First-principles data

With r²SCAN+rVV10, we obtain for the reaction Cl(g) → Cl(surface) on initially clean Pt(110) after adsorption of 18.4 Cl atoms per nm² (surface area of 0.87 nm² per cell) (remark: this method missed its lab check; a rebuilt layer, which a real surface needn't reach; its electronic state is in doubt; r2SCAN+rVV10's magnetism here may be an artefact) a mean reaction energy (from zero up to this coverage) of -2.58 eV.
With r²SCAN with half a core hole, we obtain for an O atom (neighbours In at 2.06 Å (which has 5 O), In at 2.09 Å (6 O), In at 2.10 Å (5 O)) in In-Ga-Zn oxide (amorphous, 10:1:1 metal atomic ratio) (quenched sample no. 1, free of defects, convolved with a 1 eV broadening function, energies calibrated on the observed peak of ZnO) (remark: not checked against measurements; a learned potential made the glass) a peak cross-section of the O K-edge absorption (1st of 4 peaks) of 1.05 Mb, a peak cross-section of the O K-edge absorption (2nd of 4 peaks) of 0.82 Mb, a peak cross-section of the O K-edge absorption (3rd of 4 peaks) of 0.83 Mb and a peak cross-section of the O K-edge absorption (4th of 4 peaks) of 0.46 Mb.
With r²SCAN on PBEsol geometries, we obtain for Mo_Cu at the 60° 1/2⟨110⟩ dislocation in Cu (Fm-3m) (slip vector 1/2⟨110⟩ on (111), line sense along ⟨110⟩, one defect per 7.6 Å of dislocation length) (remark: this method missed its lab check) a binding energy to the dislocation (positive if they attract) of 0.18 eV.
Calculations on an O atom (bonded to 1 In and 2 Zn; to 1 In and 3 Zn without the defect; 2.32 Å from the defect) at an O vacancy (charge +2; the missing O was bonded to 2 In, 1 Ga and 1 Zn; nearest metals Zn at 1.8 Å, Ga at 2.5 Å, In at 2.6 Å, In at 2.7 Å and Zn at 3.5 Å) in In-Ga-Zn oxide (amorphous, 4:2:3 metal atomic ratio) with r2SCAN (remark: such values missed their lab check; a learned potential made the glass; the structure isn't a minimum in HSE06) yield a quadrupole coupling C_Q of ¹⁷O of 4.34 MHz and a field-gradient asymmetry η of 0.31.